SCAN+rVV10 run on wurtzite-stannite Cu2HgSiSe4, Fe_Si, on 1 of 4 sublattice sites finished: net spin moment of the cell = 4 μB, largest spin moment on one atom = 3.491 μB
DFT-PBEsol run on SrCaAgBi (F-43m), Cd substituting for Ag, 1 in 8 (remark: doubtful) finished: net spin moment of the cell = 0.185 μB, largest spin moment on one atom = 0.024 μB
DFT-HSE06 run on monoclinic Eu2SiS4 (No. 11), Lu_Eu (site 2 of 2), Lu doping level: 12.5% (remark: doubtful) finished: net spin moment of the cell = 49 μB, largest spin moment on one atom = 6.720 μB
DFT-PBEsol run on orthorhombic Cu2ZnSiS4 (No. 31), Cr_Zn, on 1 of 4 sublattice sites finished: net spin moment of the cell = 4 μB, largest spin moment on one atom = 3.257 μB
DFT-r2SCAN run on w-BN (No. 186), Cr_B, on 1 of 24 sublattice sites finished: net spin moment of the cell = 3 μB, largest spin moment on one atom = 2.729 μB
DFT (LDA) run on monoclinic ZnN2F2 (No. 12), C_N, on 1 of 14 sublattice sites finished: net spin moment of the cell = 1 μB, largest spin moment on one atom = 0.202 μB
DFT (LDA) run on Cs2MoOCl5 (I4mm), S substituting for O, 1 in 4 finished: net spin moment of the cell = 4 μB, largest spin moment on one atom = 0.860 μB
HISS run on monoclinic LiCa2RuO6 (No. 14), neutral v_Li, supercell of 40 atoms finished: net spin moment of the cell = 3 μB, largest spin moment on one atom = 0.658 μB
DFT-r2SCAN run on MnPdO4 (P21/c), Cu substituting for Pd, 1 in 6 (remark: doubtful: the moment doesn't fit the electron count, so bands are partly filled on this k-mesh) finished: net spin moment of the cell = 2.734 μB, largest spin moment on one atom = 2.493 μB
MS1 run on tetragonal KNaLaNbO5 (No. 129), Mo_Nb, on 1 of 4 sublattice sites finished: net spin moment of the cell = 1 μB
vdW-DF2 run on rhombohedral Ti4SnTe8 (No. 166), neutral v_Ti (site 2 of 2), supercell of 26 atoms (remark: doubtful) finished: net spin moment of the cell = 0.002 μB, largest spin moment on one atom = 0.003 μB
DFT-PBEsol run on CeTi2O6 (P-31m), neutral Ti vacancy, 27-atom cell finished: net spin moment of the cell = 4 μB, largest spin moment on one atom = 0.604 μB
DFT (LDA) run on CaB2H8 (P42/m), Y substituting for Ca, 1 in 4 finished: net spin moment of the cell = 0.986 μB, largest spin moment on one atom = 0.324 μB
DFT-PBEsol run on orthorhombic Cd3ZnSn2O8 (No. 44), Ga_Sn, on 1 of 4 sublattice sites finished: net spin moment of the cell = 1 μB, largest spin moment on one atom = 0.148 μB
PBE0-1/3 run on beta-ZnMoO4, Ag_Zn, on 1 of 4 sublattice sites finished: net spin moment of the cell = 1 μB, largest spin moment on one atom = 0.593 μB
DFT-r2SCAN run on Ag2CuAsO4 (P1), Hg substituting for Ag (8-fold site), 1 in 10 finished: net spin moment of the cell = 1 μB, largest spin moment on one atom = 0.387 μB
SCAN+rVV10 run on Cu2ZnGeTe4 (I-42m), Co substituting for Zn, 1 in 4 (remark: doubtful: the moment doesn't fit the electron count, so bands are partly filled on this k-mesh) finished: net spin moment of the cell = 2.848 μB, largest spin moment on one atom = 2.217 μB
DFT-PBEsol run on monoclinic Ga2Al4As3Sb3 (No. 6), neutral v_As (site 2 of 3), supercell of 24 atoms (remark: doubtful) finished: net spin moment of the cell = 0.235 μB, largest spin moment on one atom = 0.019 μB
DFT-HSE06 run on rhombohedral In4P3Sb (No. 160), neutral v_P (site 3 of 3), supercell of 32 atoms (remark: doubtful) finished: net spin moment of the cell = 0.250 μB, largest spin moment on one atom = 0.034 μB
PBEsol+D3(BJ) run on monoclinic K2Li3I5 (No. 12), Mg_Li (4-fold site), on 1 of 9 sublattice sites finished: net spin moment of the cell = 1 μB, largest spin moment on one atom = 0.490 μB
DFT (LDA) run on Ti4Co7Ge6 (Im-3m), As substituting for Co (6-fold site), 1 in 14 (remark: doubtful) finished: net spin moment of the cell = 0.029 μB
MS0 run on wolframite-type ZnWO4, Fe_Zn, on 1 of 4 sublattice sites finished: net spin moment of the cell = 4 μB, largest spin moment on one atom = 3.645 μB
DFT-r2SCAN run on triclinic RbSbS2 (No. 2), As_S (site 4 of 4), on 1 of 16 sublattice sites finished: net spin moment of the cell = 1 μB
r2SCAN+D3(BJ)-ATM run on 4H-ZnS (No. 186), Nb_Zn (site 2 of 2), on 1 of 16 sublattice sites finished: net spin moment of the cell = 2.963 μB, largest spin moment on one atom = 1.649 μB
DFT-PBEsol run on NaLuRuH6 (F-43m), Hf substituting for Lu, 1 in 4 (remark: doubtful: the moment doesn't fit the electron count, so bands are partly filled on this k-mesh) finished: net spin moment of the cell = 0.549 μB, largest spin moment on one atom = 0.073 μB
r2SCAN0 run on stannite Cu2CdGeSe4 (No. 121), Ru_Cu, Ru doping level: 6.25% finished: net spin moment of the cell = 3 μB, largest spin moment on one atom = 1.610 μB
AM05 run on HfSn4SSe9, As substituting for Se (site 2 of 9) in a sheet, 1 in 18 (remark: doubtful) finished: net spin moment of the cell = 0.333 μB, largest spin moment on one atom = 0.168 μB
DFT-PBEsol run on monoclinic In3GaP4 (No. 6), Fe_Ga, on 1 of 4 sublattice sites (remark: doubtful: the moment doesn't fit the electron count, so bands are partly filled on this k-mesh) finished: net spin moment of the cell = 4.807 μB, largest spin moment on one atom = 3.174 μB
DFT-r2SCAN run on orthorhombic CdZnS2 (No. 25), neutral v_Cd (site 2 of 2), supercell of 24 atoms (remark: doubtful: the moment doesn't fit the electron count, so bands are partly filled on this k-mesh) finished: net spin moment of the cell = 1.681 μB, largest spin moment on one atom = 0.315 μB
BEEF-vdW run on spinel ZnGa2O4 (Fd-3m), W substituting for Zn, 1 in 4 (remark: doubtful: the moment doesn't fit the electron count, so bands are partly filled on this k-mesh) finished: net spin moment of the cell = 3.208 μB, largest spin moment on one atom = 2.302 μB
TASK run on Na3LuCl6 (R3), neutral Na vacancy (site 2 of 3), 30-atom cell finished: net spin moment of the cell = 1 μB, largest spin moment on one atom = 0.142 μB
HSE12 run on orthorhombic Ga4P3As (No. 17), Ge_As, on 1 of 4 sublattice sites (remark: doubtful) finished: net spin moment of the cell = 0.499 μB, largest spin moment on one atom = 0.102 μB